With LDA, we obtain for wz-GaN:Li,Si with 2.08% Li and 4.17% Si as percentages of all cation sites (σ = 0, monodomain, single SQS configuration, Ga45Si2LiN48) (remark: not checked against measurements) a piezoelectric constant e33 of 0.83 C/m², a piezoelectric constant e31 of -0.46 C/m², a piezoelectric constant e15 of -0.32 C/m² and a piezoelectric constant e31,f of a clamped film of -0.67 C/m².

With DD-PBE0 on HSE06 geometries, we obtain for a copper-on-zirconium substitution in baddeleyite (ZrO2) (charge +1, spin 1, about C1 symmetry, nucleus: Zr with 7 O at 2.07 to 2.19 Å, 4.46 Å from the atom with the most spin) (remark: hardly checked against measurements for such a metal; a lower, rearranged state exists; the isotropic part lacks core polarization) an axial ⁹¹Zr hyperfine coupling b (A∥ = a + 2b) of -0.23 MHz.

Calculations on an O atom (bonded to N, and to Ir of the surface) of intact adsorbed N2O on bare (111)-oriented iridium surface (coverage 0.98 × 10¹⁴ cm⁻²) with r2SCAN ΔSCF on r2SCAN+rVV10 geometries (remark: at best metastable, as a reacted form is lower) yield a core-level O 1s binding energy (from the Fermi level, calibrated to one measured line) of 530.33 eV.

With rev-vdW-DF2, we obtain for atomic H on the W(110) surface (the most weakly bound atom of an adsorbed layer of 15.8 H atoms/nm² (9 per cell), with the others left on the surface, most stable site) a vibrational frequency of H in the fixed host (lowest of three modes) of 816 cm⁻¹, a vibrational frequency of H in the fixed host (middle of three modes) of 907 cm⁻¹ and a vibrational frequency of H in the fixed host (highest of three modes) of 1403 cm⁻¹.

Calculations on an O atom (in a molecule with no bond to the surface; bonded to H and C; accepting an H bond from O, donating an H bond to O) of intact adsorbed iPrOH on (101)-oriented α-cristobalite SiO2 with surface concentrations of 2.4 × 10¹⁴ OSi(CH3)3/cm² and 2.4 × 10¹⁴ OH/cm² (coverage 0.61 × 10¹⁴ cm⁻²) with r2SCAN on r2SCAN+rVV10 geometries (remark: one of several forms of this termination) yield a Bader charge of O (ground state) of -1.19 e, a Bader charge of O (with the core hole, counting its charge) of -0.73 e and an adsorbate's gain of Bader electrons with the core hole (which overstates the charge transfer) of 0.12.

With rev-vdW-DF2//r2SCAN+rVV10, we obtain for the etch step *GaF3 + HCl(g) → *GaF3-Cl + H (on 1 O) (HCl splitting its H-Cl bond) on fluorinated β-Ga2O3(010), with 2.9 terminal F and 8.7 bridging F per nm² (periodic slab with a lateral area of 1.37 nm²) (remark: not checked against measurements; other bonds change too; the product isn't quite the equation's; the surface is metastable, as it has a lower form) a reaction energy (from the separated reactants to the product) of -0.81 eV.

Calculations on gaseous Zn(SiMe3)2 (name: bis(trimethylsilyl)zinc) with binary-encounter-Bethe (BEB) theory on Hartree-Fock orbitals with an ωB97M-V threshold (remark: not checked against measurements) yield a peak total electron-impact ionization cross section of 27.8 Å² and an electron energy at the peak of the ionization cross section of 68 eV.

With ωB97M-V//ωB97X-D3(BJ), we obtain for gaseous RuCp(SiH3)(CO) (name: carbonyl(cyclopentadienyl)(silyl)ruthenium) (remark: not checked against measurements) a vertical ionization energy of 7.89 eV, an adiabatic ionization energy of 7.19 eV, a vertical electron affinity of 0.43 eV, an adiabatic electron affinity (the anion is rearranged) of 1.29 eV and an anion vertical detachment energy (the anion is rearranged) of 2.22 eV.

With scalar-relativistic Hartree-Fock, we obtain for the isolated neutral B–In diatomic system (lowest state found, referenced to the free atoms) (remark: not checked against measurements) an interaction energy (0.125 Å apart) of 11140.9 eV, an interaction energy (0.15 Å apart) of 8116.7 eV, an interaction energy (0.2 Å apart) of 4801.9 eV, an interaction energy (0.25 Å apart) of 3030.5 eV, an interaction energy (0.3 Å apart) of 1991.6 eV and an interaction energy (0.35 Å apart) of 1364.5 eV.

Calculations on a surface Hf atom (bonded to 6 O, and to O of the adsorbate; 1.8 Å below the adsorbate-free surface's top heavy atom) beside intact adsorbed iPrOH on HfO2(-111) (monoclinic, hydroxylated, 2.3 terminal OH nm⁻² + 2.3 bridging OH nm⁻²) (coverage 0.76 × 10¹⁴ cm⁻²) with r2SCAN on r2SCAN+rVV10 geometries yield a Bader charge of Hf (ground state) of 2.67 e and a Bader charge of Hf (with the core hole, counting its charge) of 2.81 e.

Calculations on wurtzite AlN with Zn on 16.7% of the cation sites and Zr on 16.7% of the cation sites ((0001) film at +2% biaxial strain, one quasi-random Al32Zn8Zr8N48 cell, single domain) with LDA (remark: the same calculation in r2SCAN+rVV10 missed its lab check) yield a piezoelectric constant d33,f of a clamped film (along its normal) of 13.72 pm/V.

Calculations on the gas-phase reaction TiCp(NMe2)3 + NH3 → TiCp(NH2)(NMe2)2 + HNMe2 with CCSD(T)//PBE0-D3(BJ) (remark: not checked against measurements; the barrier from the reactants' complex may be much higher) yield an activation enthalpy at 298 K (one step, from separated reactants) of 68.9 kJ/mol.